Calculated properties

| Formula | Case | Theory | Remark | Alloy formation energy referenced to the corresponding InSb₃Se₃Te₃ and InSb₃S₃Te₃ sheets [meV per atom] |
|---|---|---|---|---|
| InSb₃SeS₂Te₃ | isolated sheet | revPBE | doubtful: it includes the strain energy of another functional's geometry | 0.465 |